Computed values

DFT (r2SCAN) run on K2Pd(OH)6 (#148) finished: conduction-band effective mass parallel to the ab plane = 1.4 m₀, effective mass of electrons along the crystallographic c axis = 0.98 m₀
DFT (r2SCAN) run on LaVON2 (#1) finished: electron effective mass me* (14° off the b-axis) = 0.59 m₀, electron m* at 13° relative to [1−11] = 1.9 m₀, effective electron mass at 26° to the a* axis = 31 m₀
r2SCAN+rVV10 run on CsPbAsBr6 (P312) finished: conduction-band effective mass parallel to the ab plane = 0.89 m₀, effective mass of electrons along the crystallographic c axis = 1.5 m₀
r2SCAN+U run on LiV(HPO4)(PO4) (#4) finished: electron effective mass along [010] = 3.1 m₀, effective electron mass at 7° to the a* axis = 3.6 m₀, me* (7° from [001]) = 7.7 m₀
r2SCAN+rVV10 run on Rb3Y2NpTe6 (C2/m) finished: me* (2° from [100]) = 0.41 m₀, electron effective mass along [010] = 0.51 m₀, me* (2° from c*) = 0.76 m₀
DFT (r2SCAN) run on Cu4O(SeO3)3 (#2) finished: me* (4° from [100]) = 4.3 m₀, electron m* at 13° relative to [1−1−1] = 14 m₀
DFT (r2SCAN) run on K4Au3I (R-3m) finished: conduction-band effective mass parallel to the ab plane = 0.38 m₀, effective mass of electrons along the crystallographic c axis = 0.56 m₀
r2SCAN+U+rVV10 run on NiCl2·2H2O (C2/m) finished: me* (2° from [001]) = 1.5 m₀, effective electron mass at 2° to the a* axis = 2.7 m₀
DFT (r2SCAN) run on CaNpO2Br (#11) finished: me* (4° from c*) = 0.39 m₀, electron effective mass along [010] = 0.41 m₀, me* (4° from [100]) = 0.84 m₀
DFT (r2SCAN) run on Fr3LaNb2O8 (#164) finished: conduction-band effective mass parallel to the ab plane = 0.41 m₀, effective mass of electrons along the crystallographic c axis = 0.44 m₀
r2SCAN+rVV10 run on NaYSnCl6 (#163) finished: conduction-band effective mass parallel to the ab plane = 1.6 m₀, effective mass of electrons along the crystallographic c axis = 0.93 m₀
r2SCAN+rVV10 run on AlPo (P63/mmc) finished: conduction-band effective mass parallel to the ab plane = 0.34 m₀, effective mass of electrons along the crystallographic c axis = 0.42 m₀